Calculated properties

GW (G₀W₀@PBE) predicts that CsCaH3 (Pm-3m) has a calculated smallest direct gap of 5.341 eV.
HSE06@PBE gives hexagonal AsBe2BiK2 (P-6m2, No. 187) a calculated smallest direct gap of 0.853 eV.
HSE06@PBE gives trigonal BiCl9K3Sb (P3m1, No. 156) a calculated smallest direct gap of 3.593 eV.
PBEsol predicts that Al2AsSb (C222) (-4.5% uniaxial strain along [100], other dimensions held) has a calculated smallest direct gap of 0.958 eV.
LDA (VWN) gives zinc blende CdSe (F-43m, No. 216) a calculated smallest direct gap of 0.319 eV. In experiments on it, the band gap is 1.7 eV (zincblende, 300 K).
PBE gives a two-dimensional structure of S2Sn (both in-plane lattice constants changed by +4%) a calculated smallest direct gap of 1.756 eV.
LDA predicts that monoclinic InN4ScY2 (C2/m, No. 12) (uniaxial strain ∥ [001]: +2.4%) has a calculated smallest direct gap of 1.412 eV.
LAK predicts that a sheet of PtSe2 (+0.5% uniaxial strain in its plane, at right angles to a shortest lattice vector) has a calculated smallest direct gap of 1.847 eV.
r2SCAN+rVV10 predicts that 2H-SiC (P63mc) (started as wurtzite) has a calculated smallest direct gap of 4.449 eV. Experiment gives SiC (3C, F-43m) a smallest direct gap of 5.8 eV (X5v-X1c critical point transition, assigned with band calculation, reflectivity).
GW (G₀W₀@LDA) gives rock salt FNa a calculated smallest direct gap of 10.77 eV. When it is measured, the band gap is 12.0 eV (NaCl structure, approximate value).
PBE gives Ga8P7As (R3) (-1% biaxial strain in the (0001) plane) a calculated smallest direct gap of 0.264 eV.
PBE predicts that monoclinic Cd3S2Se2Zn (Pm, No. 6) has a calculated smallest direct gap of 0.624 eV.
GW (G₀W₀@PBE) gives CH (P-3m1) (+3% shear strain between [11-20] and [1-100]) a calculated smallest direct gap of 5.589 eV.
LDA gives anticotunnite Rb2S a calculated smallest direct gap of 2.068 eV.
PBE0@PBE gives tetragonal BaCaO8W2 (I-4, No. 82) a calculated smallest direct gap of 6.867 eV.
LDA gives 15R-SZn ((0001) in-plane biaxial strain of -1%) a calculated smallest direct gap of 1.769 eV. Experimentally, unstrained SZn (zincblende, F-43m) has a band gap of 3.54 eV (300 K, direct).
AM05 predicts that tetragonal HfO4Sn (P-4m2, No. 115) has a calculated smallest direct gap of 2.049 eV.
HSE06@PBE gives rhombohedral Ge3O8Si (R-3, No. 148) a calculated smallest direct gap of 3.470 eV.
r2SCAN0 gives TiSiO4 (P21) a calculated smallest direct gap of 7.027 eV.
HSE06@PBE gives tetragonal AgCsMgSe2 (P-4m2, No. 115) (same cell size and shape as CsKMgSe2) a calculated smallest direct gap of 1.338 eV.
GW (G₀W₀@PBE) predicts that monoclinic GeO4Zr (P2_1, No. 4) has a calculated smallest direct gap of 5.017 eV.
LDA predicts that trigonal AlAs2Ga (P3m1, No. 156) has a calculated smallest direct gap of 0.742 eV.
HSE03 predicts that tetragonal Cd4SeTe3 (P-4m2, No. 115) (same cell size and shape as Hg4SeTe3) has a calculated smallest direct gap of 1.236 eV.
LDA predicts that wurtzite AlN (P6_3mc, No. 186) has a calculated smallest direct gap of 4.358 eV. Experimentally, it has a band gap of 6.2 eV (wurtzite, 300 K, direct).